First-principles data

Zn$_{2}$SnO$_{4}$ (Pbam), +1% biaxial strain in (001), no Poisson relaxation by HSE06@PBE => calculated smallest direct gap 2.933 eV